DFT results

formula & functional & vertical position of Co above the clean surface's outermost atoms [Å] & Co off-centering distance [Å] & shortest d(Co–Ir) [Å] & Co Bader charge [e] & change in the slab's magnetic moment [μB] & maximum relaxation distance of any host atom [Å] \\
\hline
substitutional cobalt impurity on a host site 0.7 Å below the stepped (211) face of iridium & rev-vdW-DF2 & -0.78 & 0.07 & 2.59 & 0.42 & 2.3 & 0.08 \\